DFT results

When one Mn atom on free-standing monolayer 1H-TaS2 with one Ta vacancy is calculated with rev-vdW-DF2 (remark: not checked against measurements; the atom falls into the opening, which then holds it; a hop in from further out wasn't calculated; leaving the opening costs more), the energy barrier for passing through the monolayer from the landing site is 0.00 eV.
We ran transition-state theory on r2SCAN+rVV10 on one H2 molecule in a-SiO2 (normal density, bond-switching model) (at the migration bottleneck of one glass model, inside a ring with 8 Si and 8 O members, centred 2.12 Å from the nearest atom before gas insertion, tightest contact 2.41 Å from guest H to host O) (remark: this method missed its lab check on average over such films; the glass is a bond-switching model; uncertain by an order of magnitude or more; this model of silica is too open, and so too permeable) and found that its log10 P at 25 °C for that cell (dilute-gas permeability P in mol/(m·s·Pa)) is -19.1, its log10 P at 200 °C for that cell (dilute-gas permeability P in mol/(m·s·Pa)) is -16.7, its log10 P at 400 °C for that cell (dilute-gas permeability P in mol/(m·s·Pa)) is -15.4 and its log10 P at 900 °C for that cell (dilute-gas permeability P in mol/(m·s·Pa)) is -14.0.
We ran transition-state theory on r2SCAN+rVV10 on the reaction MoO2Cl2 → MoOCl2* + O* at a full inhibitor layer of pivalic acid (bound by tBuCOOH → C5H9O* + O* + ½ H2; 2.6 per nm²) on bare Mo(110) (1.54 nm² cell, gas at 10 Pa) (remark: not checked against measurements; from a constrained structure, not a true saddle; the inhibitors move aside, over an unknown barrier; the rate leaves out the wait in a deeper state, so may be far too fast; the top may be a constrained point on the way into the layer; with estimated vibrations) and found that its Arrhenius activation energy referenced to the adsorbed state at 400 °C is 0.35 eV, its lg(A/s⁻¹) for the forward reaction of the adsorbed reactant, T = 400 °C is 12.2, its log10 of the first-order rate constant for reaction of the adsorbed species, in s⁻¹, at 400 °C is 9.6, its log10(k_rev/s⁻¹) at 400 °C is -5.6 and its decadic logarithm of the reaction probability per incident molecule at 400 °C is -4.4.
When a carbon-vacancy complex (C_Si–V_Si) in c-Si (at the energy minimum of the migration path) is calculated with DFT-PBEsol (remark: a rival form or path lies close; the same calculation in r2SCAN missed its lab check), the algebraically smallest eigenvalue of Pij, the elastic dipole tensor, in the -1 charge state with EF at the valence-band edge (positive if the crystal expands) is -35.2 eV, the intermediate principal value of the elastic dipole tensor (positive = expansive) for charge state -1, Fermi level at the VBM is -21.3 eV and the highest elastic dipole principal value for the defect with charge -1, Fermi level at the top of the valence band (expansion positive) is -6.8 eV.